Simulation summary

* hydroxylated wurtzite ZnO(10-10), with 3.0 terminal OH, 3.0 bridging OH and 3.0 H2O per nm², reaction O-H* + Hf(NEtMe)4 → O-Hf(NEtMe)3* + HNEtMe (first ligand exchange), 1.34 nm² surface cell: r2SCAN+rVV10 (remark: not checked against measurements) E_ads of the unreacted molecule (negative = bound) -1.54 eV, E(separated products) − E(separated reactants) -1.85 eV, energy of reaction from isolated reactants to isolated products, at the best site identified -1.90 eV, reaction energy ΔE, separated reactants → adsorbed products (before desorption) -1.69 eV
* the gas-phase dissociation Ga(acac)3 → Ga(acac)2 + acac, acac: acetylacetonato: ωB97M-V//ωB97X-D3(BJ) (remark: not checked against measurements) bond dissociation energy (BDE) at 0 K 4.26 eV